HSE12 gives the (110) surface of HfCu4Zn4 (space group I4/mmm) (11.9 Å film) a calculated VBM–CBM gap of 0.00 eV.
HSE06 predicts that the (100) surface plane of Zr6MoAg (space group C2/m) (slab thickness = 9.3 Å) has a calculated VBM–CBM gap of 0.00 eV.
MS1 gives the (11-20) surface plane of Pb2SnSTe2 (space group P3m1) (slab thickness = 8.8 Å) a calculated VBM–CBM gap of 1.08 eV.
HISS gives the (010) surface of RbGeF2Cl (space group P21/m) (12.0 Å film) a calculated VBM–CBM gap of 5.14 eV.